Crystal; Symmetry; System; Theory; Remark; WF [eV]
(10-11)-oriented Au4Zn surface; R-3m, rhombohedral; thickness t = 10.0 Å; GGA-PBEsol; -; 4.91
(11-20)-oriented ScTe surface; P63/mmc, hexagonal; thickness t = 10.2 Å; HISS; -; 3.19
ZrIrAs; P-62m; (10-10) surface, 5.7 Å film; HSE; doubtful: the cells may differ in a second way, such as a distortion that only some of them made, so their differences needn't come from the stated change; 3.75
RhPt2Zn; I4/mmm; (100) surface, 3.8 Å film; GGA-PBEsol; -; 5.34
(100)-oriented GeVY surface; P4/nmm, tetragonal; thickness t = 9.6 Å; r²SCAN; doubtful; 3.57
(11-20)-oriented AlBa2Pt2 surface; R-3m, rhombohedral; thickness t = 6.5 Å; r2SCAN+SOC; -; 2.27
Ba4Mg3; I4/mmm; (101) surface, 12.5 Å film; DFT-LDA; -; 1.41
(100)-oriented Al2Ti surface; Pmmn, orthorhombic; thickness t = 7.7 Å; r2SCAN+rVV10; -; 3.81
(100)-oriented InMg2PtSr surface; I4mm, tetragonal; thickness t = 8.7 Å; r²SCAN; -; 3.35
(010)-oriented Fe2Pt3 surface; Fdd2, orthorhombic; thickness t = 12.9 Å; HSE; doubtful: the cells may be in different spin or electronic states, so their differences needn't come from the stated change; 4.44
MgAu2Ga; P63/mmc; (10-10) surface, 7.6 Å film; MGGAC; -; 4.33
Se2Ti; -; (001) film, t ≈ 8 Å, outermost Se atoms replaced with Te; r²SCAN; -; 4.99